First-principles data

| compound | case | method | remark | result |
|---|---|---|---|---|
| one Ar atom on free-standing monolayer 1H-MoS2 with a vacancy of one Mo and three of its S neighbours (cut from the upper face) | in its well within the opening | r2SCAN+rVV10 | the defect has reconstructed, with an atom moved to another site | widening of the opening (mean in-plane move of the nearest S atoms away from the guest) 0.00 Å; largest displacement of an atom of the sheet 0.01 Å; net spin moment 0.00 μB |
| one O2 molecule on free-standing graphene with a divacancy whose 4 rim atoms are replaced by N | at the transition state for passing through | r2SCAN+rVV10 | the gas bonds to the opening on its way, and may stay there; the molecule splits and forms again on the way; the molecule can also react with the sheet | widening of the opening (mean in-plane move of the nearest atoms away from the guest) -0.11 Å; largest displacement of an atom of the sheet 0.19 Å; deformation energy of the sheet 0.91 eV; net spin moment 2 μB |